Simulation summary

compound  functional  maximum magnetic moment on an individual atom [μ_B]  magnetisation μ0M [T]  unsigned degree of spin polarisation at EF [%]  min(E_non-FM) − EFM [meV per magnetic atom]
Heusler Co2MnSb  r2SCAN  3.60  1.31  100  210